First-principles data

At the r2SCAN level, the (001) surface of CrIr2 in Cmcm (8.5 Å film) shows a workfunction of 5.24 eV.
According to PBEsol, a (110)-oriented Pb₄GeTe₅ surface in #79 (14.2 Å thick film) has a γ_surf of 0.31 J m-2.
At the HISS level, a (112̄0)-oriented In₃GaTe₄ surface in #166 (8.6 Å thick film) (remark: doubtful: it includes the strain energy of another functional's geometry) shows a γ_surf of 0.17 J m-2.
At the MS2 level, Hf₂N₂Se in #71 shows a calculated electronic band gap of 2.14 eV.
According to r2SCAN+rVV10, a (110)-oriented K₂MnHgCl₆ surface in #2 (3.6 Å thick film) (remark: not the ground state) has a conduction band minimum below the vacuum level of 3.40 eV.
According to PBEsol, chlorine incorporated on the tellurium sublattice (Cl_{Te}) (next to 6 Te) in PbTe₃ in #129 (1 of 24 replaced) (remark: doubtful) has a substitution energy E_sub of -0.56 eV.
At the r2SCAN+SOC level, Mg₄ZrAg₅ in #123 (remark: doubtful: it includes the strain energy of another functional's geometry) shows a formation energy of -0.17 eV/atom.
According to r2SCAN+SOC, a neutral iridium antisite on the zinc site (Ir_{Zn}) in Ir₇Zn in #225 (Ir-rich environment, 32 atoms per supercell) (remark: doubtful) has a formation energy of 0.18 eV.
According to r2SCAN, a (110)-oriented Fe₂Ni₃Cu surface in #123 (10.5 Å thick film) has a workfunction of 4.60 eV.
At the PBEsol level, sodium incorporated on the tantalum sublattice (Na_{Ta}) in ZnTa₂O₆ in #136 (1 of 8 replaced) shows a total magnetic moment per cell of 3.943 μB and a largest local magnetic moment (spin contribution) of 0.796 μB.
According to PBEsol, a (100)-oriented NdCuGa₃ surface in #107 (4.2 Å thick film) has a γ_surf of 1.23 J m-2.
At the r2SCAN+SOC level, a (101̄0)-oriented Cs₂BiF₆ surface in #164 (22.4 Å thick film) shows a workfunction of 5.07 eV.
At the r2SCAN level, LaBiO₃ in #148 shows an atomic volume of 17.2 Å³/atom.
According to HSE06+D3, a neutral platinum-site vacancy (V_{Pt}) in ZrPtS₃Se in #156 (supercell of 24 atoms) has an average outward displacement of the defect's nearest neighbors of -0.134 Å and a max. displacement of host atoms of 0.875 Å.
At the PET-OMAD-S (machine-learned potential) level, a (100)-oriented AgIn₂AsSe₂ surface in #119 (10.7 Å thick film) shows a γ_surf of 0.43 J m-2.
According to mBEEF, HfZr₂S₄Se₂ in #164 has a calculated largest spacing between adjacent energy levels near the Fermi level of 1.007 eV and a calculated electronic gap between occupied and empty levels of 1.007 eV.